Zr3Au2Al (space group Fd-3m, cubic) by HSE06 hybrid DFT (remark: doubtful: it includes the strain energy of another functional's geometry) => formation energy per atom -0.50 eV atom⁻¹
La2Zn6Ge3 (space group P-62m, hexagonal) by r2SCAN meta-GGA => formation energy per atom -0.51 eV atom⁻¹
CuSn2As3 (space group Cc, monoclinic) by DFT-LDA (remark: doubtful: it includes the strain energy of another functional's geometry) => formation energy per atom -0.03 eV atom⁻¹
TiVSn2S8 (space group P2/m, monoclinic), free-standing 2D crystal, 1 layer by r2SCAN meta-GGA (remark: doubtful: it includes the strain energy of another functional's geometry) => formation energy per atom -0.80 eV atom⁻¹
In3PAs2 (space group Imm2) by GGA-PBEsol => formation energy per atom -0.20 eV atom⁻¹
Pd2Co2Ni2Ge3 (space group Amm2, orthorhombic) by r2SCAN meta-GGA => formation energy per atom -0.22 eV atom⁻¹
BaCaBiBr (space group R-3m) by r2SCAN+rVV10 => formation energy per atom -1.73 eV atom⁻¹
Ti2NbIn (space group Cmcm, orthorhombic) by mBEEF (remark: doubtful: it includes the strain energy of another functional's geometry) => formation energy per atom -0.21 eV atom⁻¹
SnPbHgO2Cl2 (space group Cm, monoclinic) by MACE-MPA-0 (machine-learned potential) => formation energy per atom -1.10 eV atom⁻¹
In2B2PAs3 (space group Cm, monoclinic) by SCAN+rVV10 (remark: doubtful: it includes the strain energy of another functional's geometry) => formation energy per atom 0.12 eV atom⁻¹
Mg2Cd2HgS5 (space group Cm, monoclinic) by PBEsol+D3(BJ) (remark: doubtful: it includes the strain energy of another functional's geometry) => formation energy per atom -0.89 eV atom⁻¹
Ag3O4 (space group P21/c) by GGA-PBEsol => formation energy per atom -0.08 eV atom⁻¹
Ga2Al2SbP3 (space group Pm, monoclinic) by GGA-PBEsol => formation energy per atom -0.34 eV atom⁻¹
BaAgAuF12 (space group Pmm2, orthorhombic) by rev-vdW-DF2 => formation energy per atom -1.52 eV atom⁻¹
Ag6InSb (space group I4/mmm) by GGA-PBEsol => formation energy per atom 0.02 eV atom⁻¹
SnSiO4 (space group Cc) by DFT-LDA (remark: doubtful: it includes the strain energy of another functional's geometry) => formation energy per atom -2.27 eV atom⁻¹
Pb4CdSe2STe2 (space group Cm, monoclinic) by r2SCAN meta-GGA => formation energy per atom -0.58 eV atom⁻¹
ScAuAg (space group P4/mmm, tetragonal) by SevenNet-0 (machine-learned potential) => formation energy per atom -0.61 eV atom⁻¹
Mo2Rh2Pt5 (space group C2/m, monoclinic) by r2SCAN meta-GGA => formation energy per atom -0.28 eV atom⁻¹
NaLi3C4N4 (space group Pm, monoclinic) by DFT-LDA (remark: doubtful: it includes the strain energy of another functional's geometry) => formation energy per atom -0.19 eV atom⁻¹
MgCu2SiSTe3 (space group Cm, monoclinic) by BEEF-vdW => formation energy per atom -0.36 eV atom⁻¹
FeSnPb (space group Ima2, orthorhombic) by r2SCAN meta-GGA => formation energy per atom 0.23 eV atom⁻¹
Sn2Si7C3 (space group Cm, monoclinic) by r2SCAN-L (remark: doubtful: it includes the strain energy of another functional's geometry) => formation energy per atom 0.42 eV atom⁻¹
Ni2CuS6 (space group C2/m, monoclinic) by MACE-MPA-0 (machine-learned potential) (remark: doubtful: it includes the strain energy of another functional's geometry) => formation energy per atom -0.13 eV atom⁻¹
Si2Te2I (space group P-1), sheet, 1 layer by rVV10 => formation energy per atom -0.09 eV atom⁻¹
NbCuTe2 (space group P21/m, monoclinic) by r2SCAN+SOC => formation energy per atom -0.39 eV atom⁻¹
Y2Mn2Ga2B (space group C2/m, monoclinic) by HSE06 hybrid DFT => formation energy per atom 0.16 eV atom⁻¹
Y3Au2Ga (space group P4/mmm, tetragonal) by PET-OMat-S (machine-learned potential) => formation energy per atom -0.79 eV atom⁻¹
Cr2Mn (space group P-3m1, trigonal) by r2SCAN meta-GGA (remark: doubtful: a missing or small moment may come from starting with too little spin, or none) => formation energy per atom 0.35 eV atom⁻¹
Sn3TeSeS4, sheet by MACE-MPA-0 (machine-learned potential) => formation energy per atom -0.33 eV atom⁻¹
Cs2Rb2Cd4SbAs3 (space group I4mm, tetragonal) by vdW-DF-cx (remark: doubtful: it includes the strain energy of another functional's geometry) => formation energy per atom -0.51 eV atom⁻¹
RhPt2Zn (space group R-3m, rhombohedral) by vdW-DF-cx (remark: doubtful: it includes the strain energy of another functional's geometry) => formation energy per atom -0.21 eV atom⁻¹